First-principles data

CsMgMnBr5 (C2/c) by r2SCAN+U+rVV10 -> volume per atom 33 Å3/atom
MnPdAuIn (F-43m) by r2SCAN+SOC -> total spin magnetisation (μ₀M_spin) 0.75 T
YCoAl4 (Pmma) by DFT-r2SCAN -> volume per atom 17 Å3/atom
ordered PbBr0.5Cl1.5 (P3m1) by r2SCAN+rVV10 -> number of electrons in occupied 6s states per Pb atom 2.0, normalized first moment of the occupied Pb 6s projected density of states about the VBM -6.04 eV, number of electrons in occupied 6p states per Pb atom 1.3, number of electrons in occupied 4p states per Br atom 5.4, normalized first moment of the occupied Br 4p projected density of states about the VBM -1.39 eV, number of electrons in occupied 3p states per Cl atom 5.5
Cs3NaRe6(CN)6S8 (Pmna) by DFT-r2SCAN -> formation enthalpy -0.5 eV/atom
LaCdB5O10 (P21/c) by DFT-HSE06 -> calculated energy band gap 6.5 eV
K3Lu2As3 (P2_1/m) by r2SCAN+rVV10 -> calculated energy band gap 0.8 eV
LiCa2PuTe4 (P2/m) by r2SCAN+rVV10 -> mean net atomic charge of Li from Bader analysis 0.91 e, mean net atomic charge of Ca from Bader analysis 1.47 e, mean net atomic charge of Pu from Bader analysis 1.62 e, mean net atomic charge of Te from Bader analysis -1.37 e
Ag6Se2ClF (R3) by DFT-r2SCAN -> number of electrons in occupied 4d states per Ag atom 9.8, normalized first moment of the occupied Ag 4d projected density of states about the VBM -3.25 eV, number of electrons in occupied 4p states per Se atom 4.8, normalized first moment of the occupied Se 4p projected density of states about the VBM -2.55 eV, number of electrons in occupied 3p states per Cl atom 5.6, normalized first moment of the occupied Cl 3p projected density of states about the VBM -2.88 eV
La4PN2 (Cmcm) by DFT-r2SCAN -> DOS at the Fermi level 0.48 per eV per atom
MgIn2Se4 (P-1) by DFT-HSE06 -> calculated lowest direct bandgap 1.98 eV, calculated band gap including spin-orbit coupling 1.80 eV
MgRh3 (Imm2) by DFT-r2SCAN -> avg. Bader vol. (Mg) 5.0 Å^3, avg. Bader vol. (Rh) 17.2 Å^3
La2Ag6Zn3 (P-62m) by DFT-r2SCAN -> bandwidth of hyperbolic dispersion 0.00 eV, mean imaginary dielectric constant ε₂ due to interband transitions at wavelengths of 800 to 2500 nm 46
CaPaNi2P2 (P-3m1) by DFT-r2SCAN -> distance between the nearest nickel and phosphorus atoms 2.26 Å, distance between the nearest protactinium and nickel atoms 2.82 Å, distance between the nearest calcium and phosphorus atoms 3.01 Å
K2YbHgF6 (C2) by DFT-r2SCAN -> magnetic moment on the ytterbium atom 0.83 μB, magnetic moment on the mercury atom -0.23 μB
Sb2OSe2 (C2/m) by r2SCAN+rVV10 shifted to the HSE06 gap -> principal refractive index at 589 nm (15° from a) 3.54, refractive index at 589 nm at 29° to the c axis 3.97, nb(589 nm) 4.11
Y3Mg3PdZn2 (P-62m) by DFT-r2SCAN -> volume-specific absorption cross-section σ_abs/V of a small sphere in H₂O (400–700 nm) 27 μm²/μm³, volume-specific absorption cross-section σ_abs/V of a small sphere in H₂O (700–1350 nm) 6.2 μm²/μm³
Hg3SiTe2F6 (C2/m) by r2SCAN+rVV10 -> effective mass mn* for electrons 2° away from the c axis 0.29 m₀, electron effective mass along b 0.32 m₀, mn* at 2° to the bc-plane normal 1.4 m₀
SrCeV2O8 (I-4m2) by DFT-r2SCAN -> Pugh's ratio B/G 2.98, longitudinal sound velocity 6.11 km s⁻¹, shear wave velocity 2.94 km s⁻¹, Debye sound velocity vD 3.31 km s⁻¹, Debye temperature θD 404 K, κ_min 1.1 W/(m·K)
KTlSiTe2S (C2/m) by DFT-HSE06 -> calculated energy band gap 2.1 eV
NaLaHgF6 (P3) by DFT-r2SCAN -> ab-plane effective electron mass 0.77 m₀, electron effective mass along c 0.61 m₀
Ba8InAl2 (Immm) by DFT-r2SCAN -> maximum ρλ over the transport axes 93.6 ×10⁻¹⁶ Ω m², degree of transport spin polarisation 32 %
ThCr2Si2-type SrPd2Sb2 (I4/mmm) by DFT-r2SCAN -> volume per atom 24 Å3/atom
CaTa4Se8 (R-3m) by DFT-r2SCAN -> elastic tensor component C11 117 GPa, elastic tensor component C12 23.0 GPa, elastic tensor component C13 26.4 GPa, elastic tensor component C33 45.1 GPa, elastic tensor component C44 20.9 GPa, elastic tensor component C14 -11.6 GPa
Al2AsSe4 (P4/nnc) by r2SCAN+rVV10 -> avg. Bader vol. (Al) 6.1 Å^3, avg. Bader vol. (As) 22.4 Å^3, avg. Bader vol. (Se) 34.4 Å^3
TlTi5Se8 (C2/m) by DFT-r2SCAN -> avg. Bader vol. (Tl) 29.4 Å^3, avg. Bader vol. (Ti) 10.3 Å^3, avg. Bader vol. (Se) 28.0 Å^3
NbZn2 (P6_3/mmc) by DFT-r2SCAN (remark: metallic, and in good metals electrons carry most of the heat) -> Pugh's ratio B/G 1.68, longitudinal sound velocity 5.75 km s⁻¹, shear wave velocity 3.31 km s⁻¹, Debye sound velocity vD 3.68 km s⁻¹, Debye temperature θD 446 K, κ_min 1.1 W/(m·K)
Ca3Ag4Si4 (Immm) by DFT-r2SCAN -> reflectivity for light of wavelength 450 nm 38 %, reflectivity for light of wavelength 550 nm 41 %, reflectivity for light of wavelength 633 nm 44 %, reflectivity for light of wavelength 650 nm 45 %
SrSmCuTe3 (Cmcm) by r2SCAN+rVV10 -> volume per atom 30 Å3/atom
Y3Si5 (Fdd2) by DFT-r2SCAN -> Y 4d PDOS at EF (states/eV/Y atom) 0.61, Si 3p PDOS at EF (states/eV/Si atom) 0.19
CaSc3Zn4 (P4/mmm) by DFT-r2SCAN -> avg. Bader vol. (Ca) 13.6 Å^3, avg. Bader vol. (Sc) 12.9 Å^3, avg. Bader vol. (Zn) 26.2 Å^3
Cs2Mg(SO4)2·6H2O (P2_1/c) by DFT-r2SCAN -> distance between the nearest hydrogen and oxygen atoms 0.98 Å, distance between the nearest sulfur and oxygen atoms 1.48 Å, distance between the nearest magnesium and oxygen atoms 2.05 Å, distance between the nearest cesium and oxygen atoms 3.05 Å